Calculated properties

Calculations on the surface reaction ZrCl<sub>4</sub>* + AlI<sub>2</sub>* → AlClI<sub>2</sub>* + ZrCl<sub>3</sub>* on an Al-terminated (110) slab of D0_23 ZrAl<sub>3</sub> with r2SCAN+rVV10//rev-vdW-DF2 (remark: this method puts whole depositions too far uphill) yield a reaction energy E<sub>rxn</sub>, non-interacting separate adsorbates of 0.61 eV. With DD-PBE0 on HSE06 geometries, we obtain for Ca on Y's site in cubic Y2O3 in Ia-3 (charge 0, spin 1/2, on the Y site with 6 O at a mean 2.28 Å, about C1 symmetry, nucleus: Y with 6 O at 2.17 to 2.53 Å, 2.53 Å from the atom with the most spin) (remark: a lower, rearranged state exists; the isotropic part lacks core polarization) an isotropic part of the ⁸⁹Y hyperfine tensor of 8.08 MHz and an axial component b of the ⁸⁹Y hyperfine tensor (where A∥ = a + 2b) of -2.04 MHz. With detailed balance with unit sticking on r2SCAN+rVV10//rev-vdW-DF2, we obtain for CH<sub>3</sub>CH(CH<sub>3</sub>)NH<sub>2</sub> on Al/Cu-terminated θ-CuAl<sub>2</sub>(101) (remark: the same calculation in rev-vdW-DF2 missed its lab check on binding energies) a log10 k<sub>des</sub>(200 °C) in s⁻¹ of 3.3, a log10 k<sub>des</sub>(300 °C) in s⁻¹ of 5.7 and a log10 k<sub>des</sub>(400 °C) in s⁻¹ of 7.3. Calculations on Rh incorporated on the Mg sublattice (RhMg) in MgAl<sub>2</sub>O<sub>4</sub> spinel in Fd-3m, #227 with DD-RSH-CAM yield a zero-phonon line for electron capture in charge state +1 of 6.18 eV, a lattice reorganization energy λ (e⁻ capture, initial q = +1) of 1.11 eV, a mean phonon energy E<sub>ph</sub> for capture of an electron by the +1 charge state of 95 meV, a S (Huang–Rhys, lower bound) for e⁻ capture at q = +1 of 11.8, a classical barrier height E<sub>b</sub> for radiationless electron capture at defect charge +1 of 5.77 eV and a PL peak position for radiative electron capture by the +1 charge state of 5.07 eV. With r2SCAN+rVV10, we obtain for the reaction BCl3 → BCl2* + Cl* (dissociative adsorption) on bare wurtzite ZnO(10-10) (1.34 nm² supercell) a surface-normal dipole change per cell (outward positive), from the surface before the step to the adsorbed products of -0.09 e Å. With LC-ωPBE-D3(BJ)/SMD//B3LYP-D4, we obtain for the HF<sub>2</sub>⁻-induced splitting of the Si–N bond of the water-solvated silicon nitride cluster Si(NH<sub>2</sub>)<sub>2</sub>F-NHSiH<sub>3</sub> (associative attack at 1 molar etchant, with 6 more water molecules included explicitly) (remark: this method missed its lab check; the change with temperature is unreliable; probably overstates the barrier, as another protonated group would leave first; another path, with a much lower barrier, may be taken instead; ωB97M-V's Si-N barriers are far below those from measured etch rates) a log10(k<sub>Eyring</sub>/s⁻¹) per bond at 80 °C with 1 mol/L etchant of 4.5. Calculations on a Fe–Zr defect pair (FeGa–ZrGa) in beta-Ga<sub>2</sub>O<sub>3</sub> (charge +1, spin 5/2, on the Ga site with 6 O at a mean 2.00 Å and the Ga site with 6 O at a mean 2.00 Å, about C1 symmetry, nucleus: Ga with 4 O at 1.83 to 1.86 Å, 3.29 Å from the atom with the most spin) with r2SCAN on HSE06 geometries yield a ⁶⁹Ga quadrupolar coupling constant C<sub>Q</sub> of 13.3 MHz and a Voronoi spin population of the atom of 0.007 electrons. With rev-vdW-DF2, we obtain for the elementary step CH<sub>3</sub>C(O)CHCCH<sub>2</sub>* → CH<sub>2</sub>CCHC(CH<sub>2</sub>)O* + H* at the Al/Ru-terminated (110) surface of RuAl (remark: not checked against measurements) a reaction energy E<sub>rxn</sub>, non-interacting separate adsorbates of -0.12 eV. Calculations on an ordered monolayer of the carboxylic acid C13H10O2 (R-COOH → RCOO* + ½ H2, R = biphenyl-4-yl) on bare Au(111) (3.43 molecules per nm², 1 per cell) with rev-vdW-DF2 (remark: not checked against measurements; without the herringbone reconstruction) yield a per-molecule reaction energy ΔE<sub>r</sub> (from the uncoated surface and gaseous reactant, ΔE<sub>r</sub> < 0 favorable) of -0.29 eV, a grafting energy per unit area from the vapour onto the ungrafted surface (negative = favourable) of -1.0 eV/nm² and a WF of the uncoated surface of 5.47 eV. Calculations on a Zn atom (bonded to 5 O; 3.62 Å from the defect) at an O vacancy holding one H (charge -1; as H on metal; the missing O was bonded to 2 Ga and 1 Zn; nearest metals Ga at 1.4 Å, Zn at 1.8 Å, Ga at 2.2 Å, Ga at 3.1 Å and Ga at 3.2 Å) in a-GaZnO (Ga:Zn = 2:1) with HSE06 on r2SCAN geometries (remark: such values missed their lab check; a learned potential made the glass; metals trap two of the electrons; the sign means little, as η is near 1) yield a ⁶⁷Zn quadrupole coupling constant (C_Q) of -18.2 MHz. With HSE06, we obtain for Mn incorporated on the Nb sublattice (MnNb) in rhombohedral LiNbO<sub>3</sub> in R3c, #161 (remark: this method missed its lab check on levels) a full width at half maximum of the emission band at room temperature for hole capture at charge -2 of 0.76 eV. Calculations on C incorporated on the O sublattice (CO) in corundum (Al<sub>2</sub>O<sub>3</sub>) (spin-polarized, total moment 1 μB at charge state -1 and 0 μB at charge state -2, not the lowest-energy structure but a metastable one at charge state -1) with DD-r2SCAN yield a ΔQ (-1/-2) of 1.61 amu^½ Å and a maximum atomic displacement between charge states -1 and -2 of 0.13 Å. With r2SCAN+rVV10, we obtain for the band of the bend of OH bonded to Si (mixed with the Si-O stretch of OH bonded to Si; the 3rd highest in wavenumber of 3 such; 2 modes per cell) at the reacting site before the step Sn-O-H* + HfCl4 → Sn-O-HfCl3* + HCl (earlier: SnCl4 binds at O-H and loses Cl as HCl, then H2O replaces the grafted group's Cl with OH, releasing HCl (three times)) on α-cristobalite SiO<sub>2</sub>(101) with a single-silanol density of 4.9 nm⁻² (cell area 1.6 nm²) (remark: not checked against measurements) an integrated IR absorption intensity per cell, polarised along the surface normal of 29 km/mol. With r2SCAN+rVV10, we obtain for the ligand transfer F* + SiHCl(CH3)2 → Cl* + SiHF(CH3)2, which hands Cl to a top Hf atom (originally bonded to 6 F) on a-HfOF<sub>2</sub> (1.39 nm² surface cell) (remark: one site of one small amorphous model) a ZPE correction to the activation energy from the adsorbed state of 0.00 eV, a change in zero-point energy from the separated reactants to the transition state of 0.04 eV, a ΔZPE_ads (before reaction) of 0.04 eV and a ΔZPE of reaction (separated reactants → separated products) of 0.00 eV. With LC-ωPBE-D3(BJ)/SMD//B3LYP-D4, we obtain for aqueous Ti-O scission with HCl as the etching species (Ti(OH)F<sub>2</sub>-OTi(OH)<sub>3</sub> cluster for TiO<sub>2</sub>) (1 M pre-complexed etchant, +3 explicit H2O, new metal-ligand bond forms first) (remark: this method missed its lab check; the change with temperature is unreliable; the vibrations don't confirm a saddle; the metal has fewer neighbors than in many solids, so may react far more easily than its film; the metal may hold too few waters; ωB97M-V's barriers on metals are below measured ones; forms with a further bridge, which can be much lower, were left out) a log10 of the reaction rate per bond in 1/s from the Eyring equation at 80 °C with the preassociated etchant complex at 1 M of 6.1. Calculations on gaseous InH3(NCMe) (name: (acetonitrile)trihydridoindium) with binary-encounter-Bethe (BEB) theory on G0W0 levels//ωB97X-D3(BJ) (remark: not checked against measurements) yield an electron-impact total ionization cross section (TICS) at 70 eV of 12.2 Å², an electron-impact total ionization cross section (TICS) at 100 eV of 11.9 Å², an electron-impact total ionization cross section (TICS) at 200 eV of 9.63 Å², an electron-impact total ionization cross section (TICS) at 500 eV of 5.82 Å² and an electron-impact total ionization cross section (TICS) at 1000 eV of 3.58 Å². Calculations on an O atom (bonded to 1 In, 1 Ga and 1 Zn; to 1 In, 1 Ga and 2 Zn without the defect; 3.91 Å from the defect) at interstitial H (charge +1; as a hydroxyl; nearest metals Ga at 2.3 Å, Ga at 2.6 Å, In at 2.7 Å, Zn at 3.2 Å and In at 3.2 Å) in amorphous In-Ga-Zn oxide (In:Ga:Zn = 4:1:1) with LAK on r2SCAN geometries (remark: such values missed their lab check; a learned potential made the glass) yield an electric quadrupole coupling constant C_Q of the O-17 nucleus of -2.70 MHz. Calculations on the band of the antisymmetric deformation of CH3 bonded to three Mo (the higher in wavenumber of 2 such; one mode per cell) at the reacting site after the step AlMe2(OiPr) → AlMe(OiPr)* + Me* on Mo(110) with no preadsorbed species (cell area 1.1 nm²) with rev-vdW-DF2 (remark: not checked against measurements; the product may have lower forms) yield an integrated IR absorption intensity per cell, polarised along the surface normal of 0.0 km/mol. With rev-vdW-DF2, we obtain for an ordered monolayer of the alkyne C12H5F17 (R-C≡CH → RCC* + ½ H2, R = 1H,1H,2H,2H-perfluorodecyl) on bare (111)-oriented platinum surface (coverage 2.5 molecules nm⁻², 1 per surface cell) a no. of gauche bonds in tails of 0 per cell, an average number of bonds between adsorbate and surface, N<sub>b</sub> of 4 per molecule and an average adsorbate–substrate bond length d(C–Pt) of 2.06 Å. Calculations on interstitial In near the interface of amorphous Al2O3 on amorphous InGaZn4O7 (0.7 Å into the amorphous InGaZn4O7 from interface 2, bonded to 5 O at charge +3, bonded to 5 O at charge +1) with HSE06 (remark: one site in one model; one charge is only metastable; the glass itself may hold the carrier; includes a wider rearrangement of the stack; the defect moves or rebonds away from this site; not converged with the cell's size; this method missed its lab check) yield a thermodynamic transition level ε(+3/+1) relative to the valence band maximum of amorphous Al<sub>2</sub>O<sub>3</sub> of 2.94 eV and a (+3/+1) charge transition level below the CBM of amorphous Al<sub>2</sub>O<sub>3</sub> of 2.50 eV. With r2SCAN + T-matrix and Boltzmann transport, we obtain for Se at a substitutional site (SeSi) in diamond cubic Si in Fd-3m, #227 (charge state 0, defect concentration 1×10²⁰ cm⁻³, T = 300 K, within the RTA) (remark: this method missed its lab check; rough, as its electronic state depends on the k-points; sensitive to a small gap between the defect's levels) a frequency below which phonons carry 50% of the heat of 1.4 THz and a cutoff phonon mean free path for 50% accumulation of κ<sub>lat</sub> of 1600 nm. Calculations on a vacancy–vacancy defect pair (VO–VZr) in hafnium zirconium oxide (HfZrO<sub>4</sub>) in Pc, #7 (O position, neighbour shell 1 Hf + 2 Zr averaging 2.11 Å, spin moment 0 μB at q = -2, 1 μB at q = -3) with r2SCAN (remark: this method missed its lab check) yield a (2-/3-) triple acceptor level above the valence band of 4.17 eV and a (2-/3-) triple acceptor level below the conduction band of 0.30 eV. With transition-state theory on RPBE//r2SCAN+rVV10, we obtain for the reaction H* + H* → H2(g) (recombinative desorption) at facing atoms of two dimer rows (Ge-H and Sn-H) on H-covered Ge(001)-2×1 (2.56 nm² cell) (remark: r2SCAN+rVV10 missed its lab check on barriers) a decadic logarithm of the kinetic constant for passing over the barrier, k in s⁻¹, at 300 °C of 1.8, a decadic logarithm of the kinetic constant for passing over the barrier, k in s⁻¹, at 400 °C of 3.5 and a decadic logarithm of the kinetic constant for passing over the barrier, k in s⁻¹, at 500 °C of 4.8. Calculations on GaN (wurtzite), Zn content 16.7% and Zr content 16.7% of cation sites ((0001) layer, +2% biaxial strain, one quasi-random Ga<sub>32</sub>Zn<sub>8</sub>Zr<sub>8</sub>N<sub>48</sub> structure, lowest polarization-inversion path found with no constraint on the path, 48 formula units) with r2SCAN+rVV10 yield a V<sub>TS</sub> per cation of 24.80 Å³, a c/a ratio at the transition state of 1.548 and a calculated bandgap (at the transition state) of 1.59 eV. Calculations on the reaction Al(N(CH3)2)(acac)* → Al(acac)* + N(CH3)2* on Al-terminated NiAl(100) (acac: acetylacetonate) with RPBE//rev-vdW-DF2 yield a reaction barrier measured from the adsorbed reactant of 1.13 eV. Calculations on a Ga atom (bonded to 2 O at 1.84 to 1.97 Å and 2 N at 1.94 to 1.95 Å; 2.1 Å from the defect's centre; 0.3 Å into the GaN from the interface at the Ga face (0001) of GaN) at interstitial H (charge +1; 1.3 Å into the GaN from the interface at the Ga face (0001) of GaN) in a stack of Al<sub>2</sub>O<sub>3</sub>/GaN(0001) with HSE06 ΔSCF (remark: atoms' shifts narrowly missed their lab check; one small model of the interface; the glass has partly ordered) yield a ΔBE(Ga 2p) vs. the interior average of defect-free GaN of 1.26 eV. With r2SCAN+rVV10, we obtain for a Mg interstitial defect (Mg<sub>i</sub>) in orthorhombic Sb<sub>2</sub>Se<sub>3</sub> a nearest-neighbor Mg-Se distance (charge state +2) of 2.52 Å and a nearest-neighbor Mg-Se distance (charge state 0) of 2.48 Å. With r2SCAN, we obtain for F impurity at the Σ9 (114)[1-10] symmetric tilt grain boundary in face-centered cubic Cu (solute swapped for a Cu atom 3.0 Å from the plane of the boundary, one per 1.08 nm² of boundary area) (remark: this method missed its lab check) an impurity segregation energy with respect to the substitutional position in bulk Cu (negative = attractive) of -0.29 eV. Calculations on Fe incorporated on the Cd sublattice (FeCd) in magnesium cadmium telluride (Mg<sub>3</sub>CdTe<sub>4</sub>) in P-43m, #215 (ordered alloy) with HSE06 (remark: this method missed its lab check on levels) yield a luminescence band width at room temperature for capture of an electron by the defect with charge +1 of 0.29 eV. With LAK on r2SCAN geometries, we obtain for a Ga atom (neighbours O at 1.84, 1.87 and 1.87 Å; H at 1.54 Å; nearest metal Ga at 3.13 Å; 1.54 Å from the defect) at an O vacancy holding two H (charge 0; as two H on metals; the missing O was bonded to 1 In and 2 Ga; nearest metals Ga at 2.0 Å, In at 2.0 Å, Ga at 2.4 Å, Ga at 3.0 Å and Ga at 3.2 Å) in amorphous In-Ga oxide (In:Ga = 1:5) (remark: such values missed their lab check; a learned potential made the glass) a C_Q (e²qQ/h) of ⁷¹Ga of -24.3 MHz and an electric-field-gradient (EFG) asymmetry η of 0.49. Calculations on BAs in F-43m, #216 ([221] tensile deformation with full transverse and shear relaxation) with r2SCAN yield a transverse strain along [1-10] at 1% tensile strain of 0.0 %, a transverse strain along [1-10] at 2.5% tensile strain of -0.1 %, a transverse strain along [1-10] at 5% tensile strain of -0.2 %, a transverse strain along [1-10] at 7.5% tensile strain of -0.2 %, a transverse strain along [1-10] at 10% tensile strain of -0.3 % and a transverse strain along [1-10] at 12.5% tensile strain of -0.3 %. Calculations on the reaction GeH4(g) + H* → GeH3* + H2(g) (exchange with a surface group; the molecule's H atom bonds to the surface group's H atom, and the rest of the molecule stays on the surface) at a surface In atom on H-terminated InN(0001) (three out of four top-layer atoms carry H, 1.30 nm² simulation cell) with ωB97M-V//r2SCAN+rVV10 (remark: not checked against measurements) yield an adsorption energy prior to reaction, negative for binding of -0.58 eV, a reaction energy from separated reactants to separated products of -0.43 eV, an E<sub>rxn</sub> with the gaseous product still adsorbed, relative to the separated reactants of -0.64 eV and a desorption energy of the gaseous product of 0.21 eV.